Calculated properties

compound; system; functional; remark; decimal log of the per-second rate constant for surmounting the reaction barrier at 400 °C; decimal log of the per-second rate constant for surmounting the reaction barrier at 600 °C; decimal log of the per-second rate constant for surmounting the reaction barrier at 800 °C; decimal log of the per-second rate constant for surmounting the reaction barrier at 1000 °C
otherwise saturated Cl/Si(001)-(2×1) surface; reaction CH3* + H* → CH4(g) (recombinative desorption) at the two atoms of one dimer (Si-CH3 and Si-H), in-plane supercell area of 2.36 nm²; transition-state theory on r2SCAN+rVV10; "this method missed its lab check on barriers; the reference surface relaxed to a lower form"; -6.8; -2.1; 1.0; 3.0